Task: estimate the HSE06 result for K3Ag3As2 (space group R-3m).
Answer: computed bandgap 1.83 eV

Q: What does r²SCAN give for Pb4SSeTe2 (010) (space group Cm) (11.0 Å thick film)?
A: The computed bandgap is 0.83 eV.

Q: What does optB88-vdW give for Au3In2Bi2 (110) (space group C2/m) (8.1 Å thick film)?
A: The computed bandgap is 0.00 eV.

Q: What does PBEsol give for CsPbInBr6 (space group P312)?
A: The computed bandgap is 2.51 eV.

Q: What does HSE06 give for CaAs2 (010) (space group Pnma) (5.7 Å thick film)?
A: The computed bandgap is 0.00 eV.

Task: estimate the PBEsol result for Cd5HgS3TeSe2 (space group Cm).
Answer: computed bandgap 0.16 eV

Task: estimate the r²SCAN result for RbLi2Br2Cl (space group Imm2).
Answer: computed bandgap 5.32 eV

Task: estimate the r²SCAN result for La2RhPdGe4 (space group Amm2).
Answer: computed bandgap 0.00 eV

Q: What does HSE06 give for MnC2O6 (space group R-3)?
A: The computed bandgap is 3.31 eV.

Experimentally, bulk PtCu3 (ordered L1_2, Pm-3m) has a band gap of 0 eV (metallic, no gap).
Q: What does r²SCAN give for PtCu3 (111) (space group Pm-3m) (10.6 Å thick film)?
A: The computed bandgap is 0.00 eV.

Task: estimate the LDA result for SrHN (010) (space group Pnma) (3.9 Å thick film).
Answer: computed bandgap 1.94 eV

Q: What does HSE06 give for HfZr2Ga2 (space group P4/mbm)?
A: The computed bandgap is 0.00 eV.

Task: estimate the HSE06 result for CaCu2Al2 (100) (space group P4/nmm) (6.2 Å thick film).
Answer: computed bandgap 0.00 eV

Task: estimate the HISS result for the (11-20) surface of BaNiCu2 (space group R-3m) (8.3 Å film).
Answer: computed bandgap 0.00 eV

Task: estimate the LDA (VWN) result for L12 Cu3Zn (111) (6.3 Å thick film).
Answer: computed bandgap 0.00 eV

Task: estimate the HSE06+D3(BJ) result for a 2D sheet of Zr2VS4Te2 (space group Cm) (2-layer).
Answer: computed bandgap 0.00 eV

Q: What does HSE06 give for Mg3YZn3 (0001) (space group P63/m) (11.4 Å thick film)?
A: The computed bandgap is 0.00 eV.

Task: estimate the N12 result for InGaNAs (110) (space group Pmc21) (9.9 Å thick film).
Answer: computed bandgap 0.63 eV

Q: What does HSE06 give for NiCuTe (space group F-43m)?
A: The computed bandgap is 0.00 eV.

Task: estimate the HSE06 result for the (110) surface of Fr2NaAlCl6 (space group Fm-3m) (14.6 Å film).
Answer: computed bandgap 5.00 eV

Task: estimate the HSE12s result for a (010) thin film of Ni5Si (about 11 Å thick, with cobalt in place of the outermost nickel).
Answer: computed bandgap 0.00 eV

Q: What does HISS+SOC give for CdZn2STe2 (010) (space group Imm2) (12.8 Å thick film)?
A: The computed bandgap is 2.09 eV.

Task: estimate the PBEsol result for K4AgCl5 (100) (space group I4) (14.3 Å thick film).
Answer: computed bandgap 2.98 eV

Task: estimate the r²SCAN+rVV10 result for the (0001) surface of MgMn2F6 (space group R-3) (15.2 Å film) (remark: doubtful: the cell's symmetry or starting geometry may have kept it from a lower structure).
Answer: computed bandgap 2.69 eV